Simulation summary

When antipolar orthorhombic (Pbca) Hf0.5Zr0.5O2 with Y on 6.25% of the cation sites and Ta on 6.25% of the cation sites (clamped to the polar phase's (001) plane at 0% biaxial strain, in its own lowest orientation, one quasi-random Hf14Zr14Y2Ta2O64 cell) is calculated with HSE06 on r2SCAN+rVV10 geometries (remark: not checked against measurements), the highest occupied level relative to that of the polar Pca2_1 film, aligned at the anions is -0.12 eV and the conduction-band offset relative to the polar Pca21 film (anion-aligned) is -0.11 eV. When the C_S-Mo_W complex in tungstenite (tungsten(IV) sulfide) (P63/mmc, No. 194) (2H polytype, at the measured lattice, charge 0, Cs symmetry, local vibrational mode: the 4th highest of 5, mostly of atoms other than the defect's C, in a phonon gap) is calculated with r2SCAN (remark: its lab check passed, but had no case like this), the mode frequency (harmonic) is 204 cm-1.